Simulation summary

Formula & Space group & Functional & Formation energy [eV/atom] \\
\hline
NaSrSbI2 & P4/nmm & r²SCAN+rVV10 & -1.4 \\